DFT results

With DFT-LDA, we obtain for Hf-substituted wurtzite Al0.75Sc0.25N (cation-site fraction 12.5%) with compensating cation vacancies (cation-site fraction 4.17%) (stress-free, one quasi-random Al28Sc12Hf6N48 cell) (remark: not checked against measurements) a unit-cell parameter a of 3.320 Å and a cell length c of 4.734 Å.

Calculations on layered hexagonal (held flat) AlN with Sc on 8.33% of the cation sites (clamped to the wurtzite phase's (0001) plane at -1% biaxial strain, one quasi-random Al44Sc4N48 cell) with DFT (PBEsol) (remark: not checked against measurements) yield a unit-cell parameter a of 3.119 Å and a cell length c of 4.464 Å.